Computed values

amorphous In-Ga-O with In:Ga = 1:5, O atom (bonded to 3 Ga; 3.46 Å from the defect) at an O vacancy (charge +2; the missing O was bonded to 3 Ga; nearest metals Ga at 1.9 Å, Ga at 2.2 Å, Ga at 2.8 Å, Ga at 3.0 Å and Ga at 3.3 Å) / r2SCAN (remark: not checked against measurements; a learned potential made the glass; includes a lasting rearrangement of the glass; without the cell's charged background, about 0.2 eV higher per unit of positive charge; with the core hole its sign may differ) / initial-state chemical shift of the O 1s binding energy from its mean in the defect-free film 0.03 eV / initial-state oxygen 1s core-electron binding energy minus that of the same atom without the defect 0.18 eV
elementary step cod* → cyclo[CH2CH2CHCHCH2CHCHCH]* + H* on the Ir(100) surface, cod: 1,5-cyclooctadiene / RPBE//rev-vdW-DF2 / E_TS − E_IS, with the adsorbed reactant as initial state 0.43 eV / transition-state energy relative to the gas-phase reactant -0.39 eV
complex of one sulfur vacancy and 2 hydrogen atoms near the interface of amorphous Al2O3 on single-layer MoS2, 1.5 Å into the monolayer MoS2 from interface 1 / HSE06+D3(BJ) (remark: one site in one model) / total spin magnetisation in charge state -1 1 Bohr magnetons / largest atomic Hirshfeld spin population, on Mo, charge state -1 0.70 Bohr magnetons
SiO2 (amorphous, surface OH: 4.1 nm⁻²), band of the bend of OH bonded to Hf and Si (one mode per cell) at the reacting site before the step O-H* + O-HfBr3* → (O)2HfBr2* + HBr (earlier: HfBr4 binds at O-H and loses Br as HBr), 1.5 nm² cell / rev-vdW-DF2 (remark: not checked against measurements; one small patch, and a learned potential made the glass) / infrared intensity per cell for polarization perpendicular to the surface 81 km/mol
substitutional Nb at a site 1.5 Å below the W(100) surface / r2SCAN+rVV10 on rescaled rev-vdW-DF2 geometries (remark: the same calculation in rev-vdW-DF2 missed its lab check on pure metals) / Nb_W defect formation energy with chemical potentials from solid Nb and solid W -0.21 eV / impurity segregation energy, E(this site) − E(same site type 4.6 Å deep) -0.02 eV
amorphous Si3N4 with 4.3 F and 4.3 NH per nm², etch step (*N)2(*NH)SiF + H2O(g) → (*N)2SiF(OH)···*NH2 (H2O adding across the Si-N back bond (to *NH)), at the Si that starts bonded to F at 1.59, N at 1.69, N at 1.80 and N at 1.84 Å, 1.16 nm² cell / r2SCAN+rVV10 (remark: one patch of a glass that a learned potential made; one site of one small amorphous model; the surface is metastable, as it has a lower form) / Si-O distance at the transition state (a bond that the reaction forms) 1.86 Å / N-H distance at the transition state (a bond that the reaction forms) 1.30 Å / oxygen–hydrogen separation in the transition state for the bond that breaks 1.22 Å / ν_imag(TS) (lower bound) 1245 1/cm
monoclinic zirconia in #14, (N_O + Y_Zr) complex, charge -1, spin 1/2, on the O site with 4 Zr at a mean 2.21 Å, about C1 symmetry, nucleus: Zr with 6 O at 2.07 to 2.25 Å and 1 N at 2.25 Å, 2.25 Å from the atom with the most spin / PBEsol on HSE06 geometries (remark: this charge is never the stable one) / Voronoi spin population of the atom -0.007 electrons
Ru (ruthenium) in #194, decohesion at a (0001) layer of manganese atoms substituting for ruthenium, 3.95 Mn per nm² or 1 per 4 primitive cells of the plane, neutral cell, cut between atomic planes 2.13 Å apart / r2SCAN (remark: r2SCAN probably overstates the clean faces' magnetism) / decohesion energy without relaxation at a separation of 0.25 Å beyond the equilibrium interplanar spacing 0.421 J/m^2 / decohesion energy without relaxation at a separation of 0.45 Å beyond the equilibrium interplanar spacing 1.086 J/m^2 / decohesion energy without relaxation at a separation of 0.56 Å beyond the equilibrium interplanar spacing 1.485 J/m^2 / decohesion energy without relaxation at a separation of 0.65 Å beyond the equilibrium interplanar spacing 1.812 J/m^2 / decohesion energy without relaxation at a separation of 0.9 Å beyond the equilibrium interplanar spacing 2.673 J/m^2 / decohesion energy without relaxation at a separation of 1.4 Å beyond the equilibrium interplanar spacing 3.983 J/m^2
Rh(cod)Cp adsorbed on Rh(211) precovered with 7.9 O per nm², 1.78 nm² cell, cod: 1,5-cyclooctadiene / optB88-vdW//rev-vdW-DF2 (remark: the same calculation in rev-vdW-DF2 missed its lab check on clean surfaces) / formation energy (against Rh(cod)Cp(g)) -1.10 eV / ΔE_ads relative to the clean surface (positive = weaker adsorption) 1.97 eV
H at an interstitial site in amorphous In-Ga oxide (In:Ga = 3:1 at. ratio), 180-atom sample no. 7, Fermi level at the conduction band minimum, against ½H2 / r2SCAN (remark: a learned potential made the glass; the activation energy is too high, to judge by measurements) / ΔE_f(min) + ΔE_m(long-range) for charge state +1 -0.17 eV
the reaction H2O* → OH* + H* on Mo(110) precovered with 1.1 PhMe per nm², 1.75 nm² cell / r2SCAN+rVV10//rev-vdW-DF2 (remark: the same calculation in rev-vdW-DF2 missed its lab check on clean surfaces' barriers) / E_TS − E_IS, with the adsorbed reactant as initial state 0.38 eV / activation energy of the reverse reaction from the separately adsorbed products 1.98 eV
dissociation of Al(N(CH3)2)Cl2* into Al(N(CH3)2)Cl* and Cl* on Al-terminated NiAl(100) / RPBE//rev-vdW-DF2 / E_TS − E_IS, with the adsorbed reactant as initial state 0.23 eV / transition-state energy relative to the gas-phase reactant -1.63 eV
antipolar orthorhombic (Pbca) HfO2 with Ba on 3.12% of the cation sites and Nb on 6.25% of the cation sites, stress-free, one quasi-random Hf29Nb2BaO64 cell / r2SCAN+rVV10 / mean q_B(Nb) 2.88 e / mean q_B(Hf) 2.73 e / mean q_B(Ba) 1.54 e / mean q_B(O) -1.35 e
hexagonal lanthanum oxide in #164, (N_O + H_i) complex, charge +1, spin 1/2, on the O site with 6 La at a mean 2.73 Å, about C1 symmetry, nucleus: La with 6 O at 2.27 to 2.69 Å, 1 H at 2.52 Å and 1 N at 2.92 Å, 2.92 Å from the atom with the most spin / HSE06 (remark: this charge is never the stable one; the isotropic part lacks core polarization) / A_iso(¹³⁹La) 7.26 MHz / axial component T of the ¹³⁹La A-tensor (A∥ = a_iso + 2T) 17.0 MHz
TiSi2 (titanium disilicide) in #70, one I atom captured by the Si monovacancy, I next to 5 Ti and 9 Si / r2SCAN / I Bader charge -0.70 e / volume of the I atom's Bader basin 21.8 Å³
WO3 (tungsten trioxide) in #14, Br_O, on the 4e site with 2 W neighbours at a mean 1.97 Å / DD-RSH-CAM (remark: this charge state isn't settled) / Br–O nearest-neighbour bond length for charge +6 1.70 Å / off-center displacement of Br (charge state +6) 2.24 Å / Br–O nearest-neighbour bond length for charge +5 1.73 Å / off-center displacement of Br (charge state +5) 1.75 Å / Br–W nearest-neighbour bond length for charge +1 2.47 Å / off-center displacement of Br (charge state +1) 0.82 Å
polar orthorhombic (Pca21) Hf0.5Zr0.5O2 with Ca on 6.25% of the cation sites and compensating vacancies on 3.12% of the O sites, (111) film at -2% biaxial strain, one quasi-random Hf15Zr15Ca2O62 cell, uniform polarization reversal with oxygen crossing the cation planes, through Pbcm / r2SCAN (remark: the same calculation in r2SCAN+rVV10 missed its lab check; real films switch at far lower fields) / ideal coercive field from the steepest point of the switching energy profile, forward 16.8 MV/cm / intrinsic switching field from the maximum slope of the energy path, backward 19.0 MV/cm
GaP (space group F-43m) doped with Si to 1.5×10²¹ cm⁻³ (6.25% substitution of Ga), periodic array of neutral dopants, at the undoped r2SCAN lattice, no spin-orbit coupling / r2SCAN (remark: not checked against measurements) / number of conduction-band electrons per donor 1
one H2O molecule on free-standing graphene with a trivacancy / HSE06-D3(BJ) on r2SCAN+rVV10 geometries (remark: r2SCAN+rVV10 missed its lab check on the few such cases measured; bonds of the sheet break open; one such state, which may not be the lowest) / ΔE_diss for dissociative adsorption, negative if exothermic from the free gas -3.62 eV
zinc blende aluminum arsenide, Al_As, net spin 2 μB at charge 0 and 1 μB at charge -1 / DD-r2SCAN (remark: such barriers missed their lab check, and real ones can be far lower) / Marcus-theory energy barrier to electron capture, initial charge 0 0.48 eV / Marcus activation energy for hole capture by the defect in charge state -1 0.78 eV
Cu growth on Cu(111) by thermal ALD from Cu(cyclopentadienyl)(P(CH3)3) and then HCHO, doses: 10 Pa for 2 s then 100 Pa for 10 s, with 5 s purges / a mean-field microkinetic model on optB88-vdW//rev-vdW-DF2 (worse than guessing on published processes) (remark: this model missed its lab check; the precursor already loosens a ligand as it lands; the model has no sink for the precursor's carbon, so any that stays limits growth; no growth of Cu; that may be false, as this functional puts deposition too far uphill) / net growth per cycle of copper at a deposition temperature of 100 °C 0.00 atoms/nm²
C_N near the Al2O3/GaN(0001) interface, 4.1 Å into the GaN from interface 1, the Ga face, (0001), of GaN against Al2O3 / TASK (remark: one site in one model; one charge is only metastable; the same calculation in HSE06 missed its lab check) / (+1/0) charge transition level above the VBM of GaN -0.24 eV
amorphous In-Ga oxide (In:Ga = 1:1), O atom (bonded to 1 In and 2 Ga; 2.89 Å from the defect) at an O vacancy (charge +2; the missing O was bonded to 1 In and 2 Ga; nearest metals Ga at 1.9 Å, Ga at 2.1 Å, In at 2.4 Å, In at 3.4 Å and In at 3.6 Å) / LAK on r2SCAN geometries (remark: such values missed their lab check; a learned potential made the glass) / ¹⁷O quadrupole coupling constant (C_Q) 4.77 MHz
amorphous In-Ga-Zn oxide (In:Ga:Zn = 2:3:1), O atom (bonded to 2 In and 2 Ga; to 1 In and 2 Ga without the defect; 2.94 Å from the defect) at interstitial H (charge -1; as H on metal; nearest metals In at 1.7 Å, In at 3.0 Å, Ga at 3.1 Å, Ga at 3.3 Å and Ga at 3.6 Å) / LAK on r2SCAN geometries (remark: such values missed their lab check; a learned potential made the glass; usually not the lowest form at this charge; the sign means little, as η is near 1) / ¹⁷O quadrupole coupling constant (C_Q) 2.84 MHz